Task: estimate the CCSD(T)//ωB97X-D3(BJ) result for the gas-phase ion-pair formation e⁻ + HC3N → C2H⁺ + CN⁻ + e⁻ (parent molecule: cyanoacetylene) (remark: not checked against measurements).
Answer: thermochemical reaction threshold ΔE(0 K) 14.22 eV

Task: estimate the B2GP-PLYP-D3(BJ)//ωB97X-D3(BJ) result for the gas-phase DEA reaction Ti(O)H$_{2}$ + e⁻ → Ti(O)H + H⁻ (remark: not checked against measurements).
Answer: thermochemical reaction threshold ΔE(0 K) 2.19 eV

Q: What does CCSD(T)//ωB97X-D3(BJ) give for the gas-phase dissociative electron attachment e⁻ + GeHMeCl → GeMeCl + H⁻ (remark: not checked against measurements)?
A: The thermochemical reaction threshold ΔE(0 K) is 1.11 eV.

Task: estimate the r²SCAN-D4//ωB97X-D3(BJ) result for the gas-phase dissociative electron attachment e⁻ + TiCl3(OMe) → TiCl2(OMe) + Cl⁻ (remark: not checked against measurements).
Answer: thermochemical reaction threshold ΔE(0 K) 0.72 eV

Q: What does ωB97M-V//ωB97X-D3(BJ) give for the gas-phase ion-pair formation e⁻ + MeCN → CH2CN⁺ + H⁻ + e⁻ (parent molecule: acetonitrile) (remark: not checked against measurements)?
A: The thermochemical reaction threshold ΔE(0 K) is 13.52 eV.

Task: estimate the ωB97M-V//ωB97X-D3(BJ) result for the gas-phase dissociative electron attachment e⁻ + Ti(OiPr)2 → Ti(OiPr) + OiPr⁻ (remark: not checked against measurements; a ground state's spin is unsure).
Answer: thermochemical reaction threshold ΔE(0 K) 3.24 eV

Task: estimate the B2GP-PLYP-D3(BJ)//ωB97X-D3(BJ) result for the gas-phase dissociative electron attachment e⁻ + BH2(NHMe) → BH2 + NHMe⁻ (remark: not checked against measurements).
Answer: thermochemical reaction threshold ΔE(0 K) 5.43 eV

Q: What does ωB97M-V//ωB97X-D3(BJ) give for the reaction GaCl$_{2}$(g) + e⁻ → GaCl⁻(g) + Cl(g) (remark: not checked against measurements)?
A: The thermochemical reaction threshold ΔE(0 K) is 1.81 eV.

Q: What does r²SCAN-D4//ωB97X-D3(BJ) give for the gas-phase dissociative ionization e⁻ + In(CH2tBu)Cl2 → In(CH2tBu)Cl + Cl⁺ + 2 e⁻ (remark: not checked against measurements)?
A: The thermochemical reaction threshold ΔE(0 K) is 16.90 eV.

Task: estimate the B2GP-PLYP-D3(BJ)//ωB97X-D3(BJ) result for the gas-phase dissociative ionization e⁻ + Ru(dmbd)(CO)2 → Ru(CO)2⁺ + dmbd + 2 e⁻ (dmbd: 2,3-dimethylbutadiene) (remark: not checked against measurements).
Answer: thermochemical reaction threshold ΔE(0 K) 10.75 eV

Q: What does CCSD(T)//ωB97X-D3(BJ) give for the reaction TaO$_{2}$Br(g) + e⁻ → TaO$_{2}$⁺(g) + Br⁻(g) + e⁻ (remark: not checked against measurements)?
A: The thermochemical reaction threshold ΔE(0 K) is 9.20 eV.

Task: estimate the r²SCAN-D4//ωB97X-D3(BJ) result for the gas-phase ion-pair formation e⁻ + Pd(acac)2 → Pd(acac)⁺ + acac⁻ + e⁻ (acac: acetylacetonato) (remark: not checked against measurements).
Answer: thermochemical reaction threshold ΔE(0 K) 8.32 eV